Simulation summary

| compound | symmetry | functional | remark | result | experiment |
|---|---|---|---|---|---|
| cubic ZnSe(110) on a columbite CaNb₂O₆(100) substrate | - | r2SCAN+rVV10 | - | work of separation 0.743 J/m²; shortest distance across 1.94 Å; interface dipole 3.37 eV | - |
| cubic Gd₃Ga₅O₁₂(110) on a zinc-blende ZnTe(110) substrate | - | r2SCAN+rVV10 | - | work of separation 0.762 J/m²; shortest distance across 1.91 Å; interface dipole -0.667 eV | - |
| cubic LaRh₂(110) on a tetragonal InGaSb₂(100) [zincblende (110)] substrate, fit 2 | - | r2SCAN+rVV10 | this method failed a lab check: work of separation | work of separation 2.27 J/m² | - |
| bcc Mo(110) on a cubic ZnS(110) substrate | - | r2SCAN+rVV10 | - | shortest distance across 2.43 Å; interface dipole 0.544 eV | - |
| Pt on Ge(110) | - | r2SCAN with HSE06 band edges | - | electron barrier 0.622 eV; hole barrier 0.0304 eV | Pt on Ge: Schottky barrier for electrons = 0.58 eV (n-type, I-V) |
| tetragonal ZnSiAs₂(110) on a trigonal SnSe₂(0001) substrate | - | r2SCAN+rVV10 | - | work of separation 0.224 J/m²; shortest distance across 3.42 Å; interface dipole -0.162 eV | - |
| bilayer Mg₂Ga₂Se₅ | - | r2SCAN+rVV10 | - | normal stiffness 38.4 GPa/nm; shear stiffness 10.4 GPa/nm; gap between the layers' outermost nuclei 3.27 Å | - |
| monoclinic LaNbO₄(221̄)/InSe(0001) [P6̄m2] | - | r2SCAN+rVV10 with HSE06 band edges | - | valence offset (film less substrate) -2.24 eV; conduction offset (film less substrate) 1.92 eV | - |
| tetragonal AlInP₂(100) [zincblende (110)] on a tetragonal Ga₂AsP(100) [zincblende (110)] substrate | - | r2SCAN+rVV10 | - | work of separation 2.16 J/m²; shortest distance across 2.34 Å; interface dipole 0.00492 eV | - |
| hexagonal NbN(101̄0) on a cubic Li₂S(111) substrate | - | r2SCAN+rVV10 | - | shortest distance across 2.22 Å; interface dipole 0.960 eV | - |
| cubic Mg₂Ge(110)/zinc-blende ZnTe(110) | - | r2SCAN+rVV10 with HSE06 band edges | - | valence offset (film less substrate) 1.02 eV; conduction offset (film less substrate) -0.594 eV | - |
| HfN₄Y₃ | No. 65 | r2SCAN | - | shear modulus 147 GPa; Young's modulus 353 GPa | - |
| monolayer MoTe2 on Cu(110) | - | r2SCAN+rVV10 | - | unrelaxed work of separation 1.03 J/m²; spacing 2.42 Å; work function of the contact 4.47 eV; change of vacuum level on adding the sheet -0.302 eV | - |
| Pm-3m ScRh3(111) on P42/mnm TiO2(101) | - | r2SCAN+rVV10 | this method failed a lab check: work of separation | work of separation 2.13 J/m² | - |
| cubic ZrIr₃(100) on a cubic LaAlO₃(100) substrate, fit 3 | - | r2SCAN+rVV10 | this method failed a lab check: work of separation | work of separation 3.06 J/m² | - |
| trigonal Mg₄Ta₂O₉(0001) on a rhombohedral La₂GeI₂(0001) substrate | - | r2SCAN+rVV10 | - | work of separation 0.288 J/m²; shortest distance across 3.16 Å; interface dipole 0.195 eV | - |
| cubic AlAs(110) on a hexagonal BN(0001) substrate | - | r2SCAN+rVV10 | - | work of separation 0.246 J/m²; shortest distance across 3.45 Å; interface dipole 0.226 eV | - |
| fcc Au(111) on a rhombohedral CaSnF₆(011̄2) substrate | - | r2SCAN+rVV10 | this method failed a lab check: work of separation | work of separation 0.330 J/m² | - |
| cubic BaMoO₃(100) on a cubic KMgF₃(100) substrate | - | r2SCAN+rVV10 | this method failed a lab check: work of separation | work of separation 1.88 J/m² | - |
| cubic CaS(100) contacted by rhombohedral Bi(0001) | - | r2SCAN+rVV10 with HSE06 band edges | this method failed a lab check: a barrier's change between two metals on one substrate | electron barrier 1.97 eV; hole barrier 1.43 eV | - |
| Tm on GaSb(001) | - | r2SCAN | - | interface energy -2.47 J/m² | - |
| SiGe(100)–Re interface | - | r2SCAN with HSE06 band edges | - | electron barrier 0.659 eV; hole barrier 0.375 eV | - |
| orthorhombic CoB(001) on a cubic TiN(100) substrate, fit 2 | - | r2SCAN+rVV10 | - | work of separation 2.76 J/m²; shortest distance across 1.95 Å; contact potential 2.47 eV | - |
| Na on In2AsP(001) | - | r2SCAN | - | interface energy -0.686 J/m² | - |
| orthorhombic Zn₂SnO₄(001) [spinel (100)] contacted by orthorhombic CuTe(001) | - | r2SCAN+rVV10 with HSE06 band edges | this method failed a lab check: a barrier's change between two metals on one substrate | electron barrier 1.11 eV; hole barrier 1.71 eV | - |
| 1L-MoS₂/ZrN(100) interface | - | r2SCAN+rVV10 | - | unrelaxed work of separation 1.23 J/m²; spacing 2.85 Å; work function of the contact 2.21 eV; change of vacuum level on adding the sheet 2.25 eV | - |
| tetragonal PtS(100) on an orthorhombic Sr₂PdO₃(001) substrate | - | r2SCAN+rVV10 | - | work of separation 1.41 J/m²; shortest distance across 1.93 Å; interface dipole 1.76 eV | - |
| vertical HfNBr/In2Se3-oct heterostructure of monolayers | - | HSE06 with r2SCAN's spin-orbit shift | - | theoretical lower sheet's gap 1.50 eV; theoretical upper sheet's gap 2.97 eV | - |
| orthorhombic GeS(100)/rhombohedral GeSb₂Te₄(0001) | - | r2SCAN+rVV10 with HSE06 band edges | - | valence offset (film less substrate) -0.452 eV; conduction offset (film less substrate) 1.01 eV | - |
| vertical ZrSeS/HfNCl heterostructure of monolayers | - | r2SCAN+rVV10 | - | binding energy 12.9 meV/Å²; spacing 3.34 Å; interface dipole 0.0747 eV | - |
| P4/mcc NbTe4(110) on R-3m YOF(0001) | - | r2SCAN+rVV10 | this method failed a lab check: work of separation | work of separation 0.202 J/m² | - |
| monoclinic HfSe₃(001) on a tetragonal ZnSiAs₂(100) substrate | - | r2SCAN+rVV10 | - | work of separation 0.191 J/m²; shortest distance across 2.44 Å; interface dipole -0.167 eV | - |